Computed values

crystal & space group & system & method & remark & result \\
\hline
orthorhombic ordered W$_{0.5}$Mo$_{0.5}$Te$_2$ & Pmn2$_1$, No. 31 & - & rev-vdW-DF2 & - & mean atomic volume 26 Å^3/atom \\
monoclinic Sc$_2$Y$_3$AlN$_6$ & P2/m, No. 10 & neutral Y monovacancy (site 1 of 2), 24-atom cell & DFT (LDA) & - & calculated max. energy gap near E$_F$ 0.654 eV; calculated gap between the highest occupied and lowest unoccupied levels 0.000 eV \\
orthorhombic Y$_3$InN$_4$ & Pmmm, No. 47 & neutral Y-on-In antisite defect, 32-atom cell, from the pure elements & MACE-MPA-0 (machine-learned potential) & - & formation energy -4.1 eV \\
monoclinic In$_3$Ga$_3$As$_2$P$_3$Sb & Pm, No. 6 & - & PBEsol+D3(BJ) & doubtful: it includes the strain energy of another functional's geometry & alloy formation enthalpy from the Pm parent compounds In$_3$Ga$_3$As$_5$Sb and In$_3$Ga$_3$P$_5$Sb 4.752 meV/atom \\
monoclinic ordered AlSb$_{0.2}$P$_{0.2}$As$_{0.6}$ & Cm, No. 8 & - & DFT-r2SCAN & doubtful: it includes the strain energy of another functional's geometry & alloy formation enthalpy from the Cm parent compounds Al$_5$P$_2$As$_3$ and Al$_5$Sb$_2$As$_3$ 11.34 meV/atom \\
monoclinic ordered Ga$_{0.4}$Al$_{0.6}$P$_{0.8}$As$_{0.2}$(010) slab & Cm, No. 8 & 7.8 Å film & revPBE & - & calculated smallest direct gap 1.566 eV \\
trigonal Si$_3$GeSn$_2$ & P3m1, No. 156 & - & DFT-PBE & - & C$_{44}$ 36.22 GPa \\
CuCrS2 & R3m & neutral S vacancy (6-fold site), 28-atom cell & DFT-r2SCAN & - & net spin magnetisation per cell 21 μB; highest spin moment of any atom 3.116 μB \\
hexagonal ordered Hf$_{0.5}$Zr$_{0.5}$N & P$\bar{6}$m2, No. 187 & O replacing N, 1 in 18 & DFT-PBE & - & lattice parameter a 3.169 angstrom; lattice constant c 5.478 angstrom; average distance from the impurity site to the 6 nearest atoms 2.323 angstrom; volumetric strain based on volume per atom 0.057 % \\
hcp copper & P6$_3$/mmc, No. 194 & substitutional Zn, under -1.2% of biaxial strain in the (0001) plane, 4.17% Zn & DFT-PBEsol & - & density of states N(E) averaged over approximately E$_F$ ± 0.4 eV 0.340 states/eV per atom \\
hexagonal dilithium peroxide & - & neutral O monovacancy, 32-atom cell & DFT-PBE & - & largest host-atom relaxation distance 0.198 angstrom \\
NbAl12 & Im-3 & neutral Al interstitial, 26-atom cell & DFT-PBEsol & - & density of states N(E) averaged over approximately E$_F$ ± 0.4 eV 0.381 states/eV per atom \\
tetragonal ordered BiTa$_{0.5}$Nb$_{1.5}$Ge$_2$Sb & I4mm, No. 107 & - & DFT-PBEsol & - & mean atomic volume 19 Å^3/atom \\
CaSrF4 & R-3m & neutral F interstitial, 24-atom cell, from the pure elements & DFT-PBE & doubtful: it includes the strain energy of another functional's geometry & formation energy 1.0 eV \\
rhombohedral CdMnS$_2$(11$\bar{2}$0) slab & R3m, No. 160 & 4.1 Å film & DFT-PBEsol & not the ground state & IP 4.8 eV \\
stranskiite (CuZn$_2$As$_2$O$_8$) & - & (001) surface, 18.8 Å film & r2SCAN+D3(BJ) & - & electron affinity (EA) 6.1 eV \\
Mo3ReS8 & Pmm2 & - & r2SCAN+rVV10 & - & density of states N(E) averaged over approximately E$_F$ ± 0.4 eV 0.229 states/eV per atom \\
BeZrB & - & (11$\bar{2}$0)-oriented film, about 8 Å thick (on the ordered crystal's own axes) & DFT-PBEsol & - & work function Φ 3.8 eV \\
trigonal ScGaS$_3$ & P3m1, No. 156 & - & PBE+D3(BJ) & - & formation energy per atom -1.4 eV atom⁻¹ \\
monoclinic W$_6$Re & C2/m, No. 12 & - & DFT-PBEsol & - & formation energy per atom 0.0 eV atom⁻¹ \\
SrCu2O2 & I41/amd & N substituting for O, 12.5% N & PBEsol+D3(BJ) & - & net spin magnetisation per cell 0.925 μB; highest spin moment of any atom 0.195 μB \\
orthorhombic Ni$_6$In$_2$BiSb & Pmm2, No. 25 & - & DFT-PBE & doubtful: it includes the strain energy of another functional's geometry & formation energy per atom 0.0 eV atom⁻¹ \\
wurtzite magnesium selenide & P6$_3$mc, No. 186 & neutral native Mg interstitial, 36-atom cell & DFT-PBEsol & - & largest host-atom relaxation distance 0.241 angstrom \\
monoclinic ordered Mg$_{1.5}$CdZn$_{0.5}$BeS$_4$ & P2, No. 3 & - & TPSS & - & m$_e$* 0.24 mₑ \\